Compound & Space group & Theory & Remark & Result \\
\hline
InGaAs2 & I-42d & r2SCAN+SOC & The undoped crystal's own electrons and holes change the coefficient by 10 μV/K or more up to 10¹⁸ per cm³ at 600 K and up to 10¹⁹ at 900 K, and the second set's often at heavier doping and lower temperature too. Those values, of which some even have their sign reversed, hang on the gap, and on giving electrons and holes the same relaxation time. r2SCAN usually makes a gap too narrow. HSE06 gives these bands a gap of 0.80 eV & undoped thermopower S at 300 K with relaxation time inversely proportional to the DOS -689 μV K⁻¹; undoped thermopower S at 600 K with relaxation time inversely proportional to the DOS -320 μV K⁻¹; undoped thermopower S at 900 K with relaxation time inversely proportional to the DOS -201 μV K⁻¹ \\
In4Se3 & Pnnm & HSE06+SOC & - & undoped thermopower S at 300 K with relaxation time inversely proportional to the DOS -698 μV K⁻¹; undoped thermopower S at 600 K with relaxation time inversely proportional to the DOS -394 μV K⁻¹; undoped thermopower S at 900 K with relaxation time inversely proportional to the DOS -302 μV K⁻¹ \\
BaAg$_2$ZrS$_4$ & I222, orthorhombic & r2SCAN+SOC & - & undoped thermopower S at 600 K with relaxation time inversely proportional to the DOS 827 μV K⁻¹; undoped thermopower S at 900 K with relaxation time inversely proportional to the DOS 593 μV K⁻¹ \\
PbSn$_3$Te$_4$ & Cmmm, orthorhombic & HSE06+SOC & - & undoped thermopower S at 300 K with relaxation time inversely proportional to the DOS 66 μV K⁻¹; undoped thermopower S at 600 K with relaxation time inversely proportional to the DOS 53 μV K⁻¹; undoped thermopower S at 900 K with relaxation time inversely proportional to the DOS 42 μV K⁻¹ \\
Cu$_3$NbSe$_2$S$_2$ & Cmm2, orthorhombic & r2SCAN+SOC & - & undoped thermopower S at 900 K with relaxation time inversely proportional to the DOS 267 μV K⁻¹ \\
HgGa2Se2 & R-3m & r2SCAN+SOC & - & undoped thermopower S at 900 K with relaxation time inversely proportional to the DOS -155 μV K⁻¹ \\
silver bismuth ditelluride & R$\bar{3}$m, rhombohedral & r2SCAN+SOC & The undoped crystal's own electrons and holes change the coefficient by 10 μV/K or more up to 10²⁰ per cm³ at 300 K, up to 10²⁰ at 600 K and up to 10²¹ at 900 K, and the second set's often at heavier doping and lower temperature too. Those values hang on the overlap, and on giving electrons and holes the same relaxation time. r2SCAN can close a real gap. HSE06 gives these bands a gap of 0.15 eV & undoped thermopower S at 300 K with relaxation time inversely proportional to the DOS -37 μV K⁻¹; undoped thermopower S at 600 K with relaxation time inversely proportional to the DOS -47 μV K⁻¹; undoped thermopower S at 900 K with relaxation time inversely proportional to the DOS -40 μV K⁻¹ \\
AgPt2S4 & P2/m & HSE06+SOC & - & undoped thermopower S at 600 K with relaxation time inversely proportional to the DOS -524 μV K⁻¹; undoped thermopower S at 900 K with relaxation time inversely proportional to the DOS -378 μV K⁻¹ \\
1T-TiS2 & P-3m1 & HSE06+SOC & - & undoped thermopower S at 300 K with relaxation time inversely proportional to the DOS 882 μV K⁻¹; undoped thermopower S at 600 K with relaxation time inversely proportional to the DOS 434 μV K⁻¹; undoped thermopower S at 900 K with relaxation time inversely proportional to the DOS 287 μV K⁻¹ \\
cubic PrRh3C & Pm-3m, no. 221 & r2SCAN+SOC & The undoped crystal's own electrons and holes change the coefficient by 10 μV/K or more up to 10²¹ per cm³ at 300 K, up to 10²¹ at 600 K and up to 10²¹ at 900 K, and the second set's often at heavier doping and lower temperature too. Those values, of which some even have their sign reversed, hang on the overlap, and on giving electrons and holes the same relaxation time. r2SCAN can close a real gap. In the DFT code and without spin-orbit coupling, HSE06 gives these bands no gap & undoped thermopower S at 300 K with relaxation time inversely proportional to the DOS 8 μV K⁻¹; undoped thermopower S at 600 K with relaxation time inversely proportional to the DOS 22 μV K⁻¹; undoped thermopower S at 900 K with relaxation time inversely proportional to the DOS 31 μV K⁻¹ \\
NaTa3N5 & Cmcm & r2SCAN+SOC & The undoped crystal's own electrons and holes change the coefficient by 10 μV/K or more up to 10²¹ per cm³ at 300 K, up to 10²¹ at 600 K and up to 10²¹ at 900 K, and the second set's often at heavier doping and lower temperature too. Those values hang on the overlap, and on giving electrons and holes the same relaxation time. r2SCAN can close a real gap. HSE06 gives these bands no gap & undoped thermopower S at 300 K with relaxation time inversely proportional to the DOS 9 μV K⁻¹; undoped thermopower S at 600 K with relaxation time inversely proportional to the DOS 17 μV K⁻¹; undoped thermopower S at 900 K with relaxation time inversely proportional to the DOS 25 μV K⁻¹ \\
MgP4 & P21/c & r2SCAN+SOC & The undoped crystal's own electrons and holes change the coefficient by 10 μV/K or more up to 10¹⁹ per cm³ at 900 K, and the second set's often at heavier doping and lower temperature too. Those values hang on the gap, and on giving electrons and holes the same relaxation time. r2SCAN usually makes a gap too narrow. HSE06 gives these bands a gap of 1.20 eV & undoped thermopower S at 600 K with relaxation time inversely proportional to the DOS -20 μV K⁻¹; undoped thermopower S at 900 K with relaxation time inversely proportional to the DOS -150 μV K⁻¹ \\
Al$_2$SiS & I$\bar{4}$2d, tetragonal & r2SCAN+SOC & - & undoped thermopower S at 900 K with relaxation time inversely proportional to the DOS -770 μV K⁻¹ \\
Ag$_5$(PO$_4$)Se & P4/nmm, tetragonal & r2SCAN+SOC & The undoped crystal's own electrons and holes change the coefficient by 10 μV/K or more up to 10¹⁸ per cm³ at 600 K and up to 10¹⁹ at 900 K, and the second set's often at heavier doping and lower temperature too. Those values hang on the gap, and on giving electrons and holes the same relaxation time. r2SCAN usually makes a gap too narrow. HSE06 gives these bands a gap of 1.34 eV & undoped thermopower S at 600 K with relaxation time inversely proportional to the DOS -502 μV K⁻¹; undoped thermopower S at 900 K with relaxation time inversely proportional to the DOS -339 μV K⁻¹ \\
HgCdS$_2$ & P$\bar{4}$m2, tetragonal & HSE06+SOC & - & undoped thermopower S at 900 K with relaxation time inversely proportional to the DOS -650 μV K⁻¹ \\
AgAl3As2Te2 & P-4m2 & HSE06+SOC & - & undoped thermopower S at 900 K with relaxation time inversely proportional to the DOS -732 μV K⁻¹ \\
alpha-tin(II) oxide & P4/nmm, tetragonal & HSE06+SOC & - & undoped thermopower S at 300 K with relaxation time inversely proportional to the DOS -480 μV K⁻¹; undoped thermopower S at 600 K with relaxation time inversely proportional to the DOS -272 μV K⁻¹; undoped thermopower S at 900 K with relaxation time inversely proportional to the DOS -204 μV K⁻¹ \\
SrCuScTe$_2$S & Cmcm, orthorhombic & HSE06+SOC & - & undoped thermopower S at 600 K with relaxation time inversely proportional to the DOS -75 μV K⁻¹; undoped thermopower S at 900 K with relaxation time inversely proportional to the DOS -115 μV K⁻¹ \\
In$_5$SnSb$_3$Te & P1, triclinic & HSE06+SOC & - & undoped thermopower S at 300 K with relaxation time inversely proportional to the DOS -176 μV K⁻¹; undoped thermopower S at 600 K with relaxation time inversely proportional to the DOS -87 μV K⁻¹; undoped thermopower S at 900 K with relaxation time inversely proportional to the DOS -55 μV K⁻¹ \\
Au$_3$NbTe$_2$Se$_2$ & Cmm2, orthorhombic & HSE06+SOC & - & undoped thermopower S at 900 K with relaxation time inversely proportional to the DOS 799 μV K⁻¹ \\
SnS & Cmc21 & HSE06+SOC & - & undoped thermopower S at 900 K with relaxation time inversely proportional to the DOS -350 μV K⁻¹ \\
BaYAuTeSe$_2$ & Cmcm, orthorhombic & HSE06+SOC & - & undoped thermopower S at 900 K with relaxation time inversely proportional to the DOS 320 μV K⁻¹ \\
Ag$_2$HgGeTe$_2$S$_2$ & Fmm2, orthorhombic & HSE06+SOC & - & undoped thermopower S at 300 K with relaxation time inversely proportional to the DOS -728 μV K⁻¹; undoped thermopower S at 600 K with relaxation time inversely proportional to the DOS -358 μV K⁻¹; undoped thermopower S at 900 K with relaxation time inversely proportional to the DOS -231 μV K⁻¹ \\
Li$_3$DySb$_2$ & P$\bar{3}$m1, trigonal & HSE06 hybrid DFT & - & undoped thermopower S at 300 K with relaxation time inversely proportional to the DOS 189 μV K⁻¹; undoped thermopower S at 600 K with relaxation time inversely proportional to the DOS 131 μV K⁻¹; undoped thermopower S at 900 K with relaxation time inversely proportional to the DOS 110 μV K⁻¹ \\
Cu$_2$ZnSiTe$_2$Se$_2$ & Fmm2, orthorhombic & r2SCAN+SOC & The undoped crystal's own electrons and holes change the coefficient by 10 μV/K or more up to 10¹⁹ per cm³ at 600 K and up to 10¹⁹ at 900 K, and the second set's often at heavier doping and lower temperature too. Those values, of which some even have their sign reversed, hang on the gap, and on giving electrons and holes the same relaxation time. r2SCAN usually makes a gap too narrow. HSE06 gives these bands a gap of 0.85 eV & undoped thermopower S at 300 K with relaxation time inversely proportional to the DOS -337 μV K⁻¹; undoped thermopower S at 600 K with relaxation time inversely proportional to the DOS -251 μV K⁻¹; undoped thermopower S at 900 K with relaxation time inversely proportional to the DOS -199 μV K⁻¹ \\
Mg$_2$HgSe$_3$ & Cc, monoclinic & r2SCAN+SOC & - & undoped thermopower S at 900 K with relaxation time inversely proportional to the DOS -924 μV K⁻¹ \\
BaHgS$_2$ & Pmc2$_1$, orthorhombic & r2SCAN+SOC & - & undoped thermopower S at 900 K with relaxation time inversely proportional to the DOS -807 μV K⁻¹ \\
BaAg$_2$SnSe$_3$S & P1, triclinic & HSE06+SOC & - & undoped thermopower S at 600 K with relaxation time inversely proportional to the DOS -334 μV K⁻¹; undoped thermopower S at 900 K with relaxation time inversely proportional to the DOS -184 μV K⁻¹ \\
Bi$_3$SeS$_3$ & P2$_1$/m, monoclinic & r2SCAN+SOC & The undoped crystal's own electrons and holes change the coefficient by 10 μV/K or more up to 10²¹ per cm³ at 300 K, up to 10²¹ at 600 K and up to 10²¹ at 900 K, and the second set's often at heavier doping and lower temperature too. Those values, of which some even have their sign reversed, hang on the overlap, and on giving electrons and holes the same relaxation time. r2SCAN can close a real gap. HSE06 gives these bands no gap & undoped thermopower S at 300 K with relaxation time inversely proportional to the DOS 0 μV K⁻¹; undoped thermopower S at 600 K with relaxation time inversely proportional to the DOS 6 μV K⁻¹; undoped thermopower S at 900 K with relaxation time inversely proportional to the DOS 11 μV K⁻¹ \\
low-temperature monoclinic barium bismuth oxide & P2$_1$/c, monoclinic & r2SCAN+SOC & The undoped crystal's own electrons and holes change the coefficient by 10 μV/K or more up to 10¹⁸ per cm³ at 300 K, up to 10²⁰ at 600 K and up to 10²⁰ at 900 K, and the second set's often at heavier doping and lower temperature too. Those values, of which some even have their sign reversed, hang on the gap, and on giving electrons and holes the same relaxation time. r2SCAN usually makes a gap too narrow. HSE06 gives these bands a gap of 0.60 eV & undoped thermopower S at 300 K with relaxation time inversely proportional to the DOS -366 μV K⁻¹; undoped thermopower S at 600 K with relaxation time inversely proportional to the DOS -203 μV K⁻¹; undoped thermopower S at 900 K with relaxation time inversely proportional to the DOS -151 μV K⁻¹ \\
orthorhombic ruthenium diboride & - & HSE06+SOC & - & undoped thermopower S at 300 K with relaxation time inversely proportional to the DOS 5 μV K⁻¹; undoped thermopower S at 600 K with relaxation time inversely proportional to the DOS 10 μV K⁻¹; undoped thermopower S at 900 K with relaxation time inversely proportional to the DOS 13 μV K⁻¹ \\
Ga8SbAs7 & F-43m & r2SCAN+SOC & The undoped crystal's own electrons and holes change the coefficient by 10 μV/K or more up to 10¹⁸ per cm³ at 600 K and up to 10¹⁹ at 900 K, and the second set's often at heavier doping and lower temperature too. Those values, of which some even have their sign reversed, hang on the gap, and on giving electrons and holes the same relaxation time. r2SCAN usually makes a gap too narrow. HSE06 gives these bands a gap of 0.83 eV & undoped thermopower S at 300 K with relaxation time inversely proportional to the DOS -669 μV K⁻¹; undoped thermopower S at 600 K with relaxation time inversely proportional to the DOS -322 μV K⁻¹; undoped thermopower S at 900 K with relaxation time inversely proportional to the DOS -210 μV K⁻¹ \\